Computed values

amorphous Al45Ta40Si15 oxide by r²SCAN (remark: a learned potential made the glass) => energy of formation per atom -3.01 eV/atom
non-crystalline Se63Ge28Ga9 by r2SCAN+D3 (remark: a learned potential made the glass) => energy of formation per atom -0.270 eV/atom
non-crystalline Si0.9Mg0.1O1.73N0.11 by r²SCAN (remark: a learned potential made the glass) => energy of formation per atom -2.782 eV/atom
non-crystalline Te43.9Se33.1Si17Ga6 by r2SCAN+D3 (remark: a learned potential made the glass) => energy of formation per atom -0.166 eV/atom
non-crystalline Si0.6Al0.4O0.9N0.6 by r²SCAN (remark: a learned potential made the glass) => energy of formation per atom -2.158 eV/atom
non-crystalline SiO2–Ta2O5–Sc2O3 (73.4 mol% SiO2, 19.6 mol% Ta2O5, 7 mol% Sc2O3) by r²SCAN (remark: a learned potential made the glass) => energy of formation per atom -2.98 eV/atom
non-crystalline Te55As27Ge18 by r2SCAN+D3 (remark: a learned potential made the glass) => energy of formation per atom 0.0860 eV/atom
non-crystalline Se48.2As25Ge14Te12.8 by r2SCAN+D3 (remark: a learned potential made the glass) => energy of formation per atom -0.0628 eV/atom
non-crystalline Te43As31Sb17Si9 by r2SCAN+D3 (remark: a learned potential made the glass) => energy of formation per atom 0.0481 eV/atom
non-crystalline Se61Sb25Ge14 by r2SCAN+D3 (remark: a learned potential made the glass) => energy of formation per atom -0.192 eV/atom
amorphous Sb20Ge12Ga6Se62 by r2SCAN+D3 (remark: a learned potential made the glass) => energy of formation per atom -0.264 eV/atom
non-crystalline Si0.58Al0.28Sr0.14O1.41N0.21 by r²SCAN (remark: a learned potential made the glass) => energy of formation per atom -2.766 eV/atom